Crystal, Symmetry, System, Theory, Result
tetragonal Cu3Hg2In3Te8, P-4, -, r2SCAN+rVV10, D_calc 6.56 g/cm3; formation energy ΔEcp relative to the most competing phases 2 meV/atom; cohesive energy (E_coh) 2.90 eV per atom
triclinic Cs2PbO2, P-1, -, HSE, computed E_gap 2.70 eV
orthorhombic ordered Mg0.5Hg0.5Se, Pmn21, "V_Mg^0 center, Mg-rich", r2SCAN+rVV10, defect formation enthalpy ΔHf 4.62 eV
CdAlSbTe, R3m, (11-20) surface, r2SCAN+D3, depth of the valence band maximum below the vacuum level in semilocal DFT 5.17 eV; electron affinity (semilocal DFT) 3.63 eV
tetragonal ordered Ta0.875Nb0.125, I4/mmm, -, r²SCAN, modulus of elasticity in shear 63 GPa; E-modulus 171 GPa
orthorhombic TiCuSi, Pnma, (210)-oriented surface, r²SCAN, E_vac − EF 4.58 eV
tetragonal BaGa3Sn, I4mm, -, r2SCAN+rVV10, cell volume per atom 24.5 Å³ per atom
monoclinic Ba2GeSe4, P21/m, -, r2SCAN+rVV10, total magnetic moment per atom 0.00 Bohr magnetons per atom